TiWB2 (Pmc21) by PBEsol -> density 10.39 g/cm³, energy above competing phases 7 meV/atom, states at Fermi level 0.17 per eV per atom
trigonal CuTi2SbO6 (P-3) by r2SCAN+rVV10 -> formation energy -2.40 eV per atom
C (Fd-3m) by r2SCAN -> magnetic moment 0.00 μB per atom
monoclinic Cu2GeMoO6 (P2_1/m) by r2SCAN -> volume 14.2 Å³ per atom